{"formula": "low-density non-crystalline InGaZnO₄ (mass density 4.75 g/cm³)", "case": "O atom (bonded to 1 In, 1 Ga and 1 Zn; 3.95 Å from the defect) at an O vacancy (charge +2; the missing O was bonded to 3 In; nearest metals In at 2.4 Å, In at 2.6 Å, In at 2.9 Å, Zn at 3.1 Å and In at 4.0 Å)", "xc": "HSE06 on r2SCAN geometries", "remark": "such values missed their lab check; a learned potential made the glass", "¹⁷O quadrupolar coupling constant C_Q [MHz]": 6.08}